Calculated properties

splitting of RuO(CH2CHCH2)* into co-products RuO* and CH2CHCH2* on the (0001) face of ruthenium; r²SCAN+rVV10//rev-vdW-DF2 (remark: this method puts whole depositions too far uphill); reaction energy for separately adsorbed reactants and products 0.21 eV
dissociation of adsorbed CH3C(CH3)(O)N into adsorbed CH3C(CH3)O and N on Cu(111); r²SCAN+rVV10//rev-vdW-DF2 (remark: not checked against measurements); reaction energy for separately adsorbed reactants and products 0.84 eV
reaction of adsorbed Mo(NH)I3 with adsorbed H to produce adsorbed Mo(NH)I2 and HI on the Mo/N-terminated (001) surface of β-Mo2N; optB88-vdW//rev-vdW-DF2 (remark: this method puts whole depositions too far uphill; the program warned about an electronic state); reaction energy for separately adsorbed reactants and products 1.66 eV
elementary step cyclo[CH(O)CH2CH2CHCHCH2CH2CH]* + O* -> cyclo[CCH2CH2CH(O)CHCH2CH2CH]* + OH* on the Rh(111) surface; r²SCAN+rVV10//rev-vdW-DF2 (remark: not checked against measurements; the slab's lower magnetic state isn't used); reaction energy for separately adsorbed reactants and products -0.20 eV
CH2C(ads) → CHC(ads) + H(ads) on Si-terminated RhSi(011) (MnP type, axes b < a < c); r²SCAN+rVV10//rev-vdW-DF2 (remark: not checked against measurements); reaction energy for separately adsorbed reactants and products 0.19 eV
Cl/Si(100)-(2×1) at one Cl per dimer atom, reaction HfCl4 → HfCl4 (which only trades Cl with the surface, and is left with no bond to it), 1.18 nm² supercell; optB88-vdW//r²SCAN+rVV10 (remark: not checked against measurements; a product has no bond to the surface, and might desorb); adsorbed-product state energy with respect to the isolated reactants -0.43 eV
amorphous HfO2 surface bearing 6.7 OH groups per nm², reaction [C4H4N]* + HfCl4 → Cl* + [C4H4N]HfCl3 at a full inhibitor layer of pyrrole (bound by pyrrole + OH* → C4H4N* + H2O; 3.3 per nm²), 1.19 nm² supercell; HSE06-D3(BJ)//r²SCAN+rVV10 (remark: not checked against measurements; one patch of a glass that a learned potential made; other bonds change too); E(separated products) − E(separated reactants) -0.08 eV
the reaction AlCl2* → AlCl* + Cl* on Al-terminated Al3Ti(110); rev-vdW-DF2 (remark: this method puts whole depositions too far uphill); reaction energy for separately adsorbed reactants and products 0.34 eV
non-crystalline SiBCN with 8 atom % H (represented by Si28B24N54C8H10), reaction B-N + HF → B-F + H-N of one molecule with one B-N bond, 3 typical bonds, averaged; rev-vdW-DF2 on r²SCAN+rVV10 geometries (remark: the same calculation in r2SCAN+rVV10 missed its lab check on reaction energies; the glass is a bond-switching model; this glass's gap and easiest reactions may be those of defects; many such bonds gave no path; at some sites the attacked bond doesn't fully break); ΔE_r with respect to the isolated gas molecule and the empty glass host (exothermic if < 0) -0.58 eV
the reaction Ir(hfac)(CO)* → Ir(CO)* + hfac* on Ir(211), hfac: hexafluoroacetylacetonate; optB88-vdW//rev-vdW-DF2 (remark: this method puts whole depositions too far uphill); reaction energy for separately adsorbed reactants and products -0.35 eV
reaction Si2Cl6* → 2 SiCl3* on Ni-terminated δ-Ni2Si(100) (axes b < a < c); rev-vdW-DF2 (remark: not checked against measurements); reaction energy for separately adsorbed reactants and products -2.08 eV
surface dissociation step AlHCl2* + * → AlHCl* + Cl* on Al/Ir-terminated IrAl(110); r²SCAN+rVV10//rev-vdW-DF2 (remark: this method puts whole depositions too far uphill; a bond is so stretched that an adsorbate may be little more than its pieces); reaction energy for separately adsorbed reactants and products 0.21 eV
amorphous SiO2 with 4.1 OH per nm², reaction [C4H10O2Si]H* + MoCl5 → [C4H10O2Si]MoCl4* + HCl at a full inhibitor layer of butyltrihydroxysilane (bound by Si(nBu)(OH)3 + H* → SiC4H11O2* + H2O; 2.8 per nm²), 1.45 nm² cell; rev-vdW-DF2//r²SCAN+rVV10 (remark: not checked against measurements; one patch of a glass that a learned potential made; the separated products may be too high; the slab has a lower form); E(separated products) − E(separated reactants) -0.09 eV
surface reaction SiCl2I_ads → SiClI_ads + Cl_ads on tetragonal MoSi2(110) terminated by both Mo and Si atoms; RPBE//rev-vdW-DF2 (remark: not checked against measurements); reaction energy for separately adsorbed reactants and products -0.02 eV
H scission step AlH3(N(CH3)3)* → AlH2(N(CH3)3)* + H* on the Al/Rh termination of RhAl(110); RPBE//rev-vdW-DF2 (remark: this method puts whole depositions too far uphill); reaction energy for separately adsorbed reactants and products -0.02 eV
the reaction CH3CH(CH3)NCCH2* → CH3C(CH3)NCCH2* + H* on Ni/Si-terminated NiSi(111); rev-vdW-DF2 (remark: not checked against measurements); reaction energy for separately adsorbed reactants and products 0.06 eV
reaction COH* → OH* + C* on Sc/Si-terminated ScSi(010) (axes c < a < b); rev-vdW-DF2 (remark: not checked against measurements; the program warned about an electronic state); reaction energy for separately adsorbed reactants and products -1.70 eV
clean C54-TiSi2(001) surface, reaction [C4H9O3P]H* + HfCl4 → [C4H9O3P]HfCl3* + HCl at a full inhibitor layer of butylphosphonic acid (bound by BuPO3H2 → PC4H10O3* + H*; 3.8 per nm²), 1.57 nm² supercell; r²SCAN+rVV10 (remark: not checked against measurements; a chelated product may be lower; the slab has a lower form); adsorbed-product state energy with respect to the isolated reactants -0.82 eV; E(separated products) − E(separated reactants) -0.94 eV
the reaction HCl* → Cl* + H* on Al/Ni-terminated NiAl(110) precovered with 8.5 Cl per nm², 0.94 nm² cell; RPBE//rev-vdW-DF2 (remark: not checked against measurements); reaction energy for separately adsorbed reactants and products 0.87 eV
elementary step SiBr2I* → SiBrI* + Br* on the Si-terminated (210) surface of TiSi (cell with b < c < a); optB88-vdW//rev-vdW-DF2 (remark: not checked against measurements); reaction energy for separately adsorbed reactants and products -0.25 eV
hydroxylated monoclinic ZrO2(001) with 7.5 bridging OH/nm², reaction O-H* + O-Hf(C5H5)(NMe2)2* → (O)2Hf(C5H5)(NMe2)* + HNMe2 (later ligand exchange; following O-H* + HfCp(NMe2)3 → O-Hf(C5H5)(NMe2)2* + HNMe2; the grafted Hf is bonded to two O and one OH of the surface), 1.07 nm² surface cell; HSE06-D3(BJ)//r²SCAN+rVV10 (remark: not checked against measurements); reaction energy with products at infinite separation 0.85 eV; reaction energy including product desorption, at the best site found -0.03 eV; reaction energy, final state = products on the surface before desorption -0.02 eV; desorption energy of the gas-phase product 0.87 eV
hydrogen-covered silicon (001) 2×1 surface, reaction SiHSiH3(g) + H* → SiH2(SiH3)* (insertion in a surface bond) at a surface Ge atom next to Si, 2.36 nm² surface cell; RPBE//r²SCAN+rVV10 (remark: not checked against measurements; a structure isn't fully relaxed); reaction energy from separated reactants to product -2.48 eV
surface reaction NH3* + Cl* → NH2* + HCl* on the Si-terminated NbSi2(10-12) surface; r²SCAN+rVV10//rev-vdW-DF2 (remark: not checked against measurements); reaction energy for separately adsorbed reactants and products 0.91 eV
clean TiO2-terminated (001) surface of tetragonal SrTiO3, etch step HBr(g) → Br (on 1 Ti) + H (on 1 O) (HBr splitting its H-Br bond, starting over Ti and O), 1.21 nm² surface cell; HSE06-D3(BJ)//r²SCAN+rVV10 (remark: not checked against measurements); reaction energy relative to the separated reactants -2.08 eV